reaction Mo(N(CH3)2)4* → Mo(N(CH3)2)3* + N(CH3)2* on Mo(110) precovered with 4.6 NH per nm², A = 1.75 nm²
functional: harmonic transition-state theory on r2SCAN+rVV10//rev-vdW-DF2
remark: the same calculation in rev-vdW-DF2 missed its lab check on clean surfaces' barriers; may be too fast, as any rise to the separated fragments isn't counted
log₁₀ of the forward rate constant k_f (s⁻¹) at 200 °C: 12.1
log₁₀ of the forward rate constant k_f (s⁻¹) at 300 °C: 12.1
log₁₀ of the forward rate constant k_f (s⁻¹) at 400 °C: 12.1
log10 of the reactive uptake coefficient at 300 °C, excluding site blocking by the layer: 0.0

bond-breaking step CHC* → C2* + hydrogen adatom on ruthenium (0001) with a preadsorbed CN density of 3.9 nm⁻², A = 1.02 nm²
functional: harmonic transition-state theory on r2SCAN+rVV10//rev-vdW-DF2
remark: the same calculation in rev-vdW-DF2 missed its lab check on clean surfaces' barriers
log₁₀ of the forward rate constant k_f (s⁻¹) at 200 °C: -0.7
log₁₀ of the forward rate constant k_f (s⁻¹) at 300 °C: 1.8
log₁₀ of the forward rate constant k_f (s⁻¹) at 400 °C: 3.5
log10(k_rev/s⁻¹) at 300 °C, per site at unit coverages: 7.0